Simulation summary

CdCl2-type cobalt chloride (space group R3̄m, No. 166), +1.6% uniaxial strain along [11-20], other dimensions held; B3LYP; magnetization M 1.00 μB per atom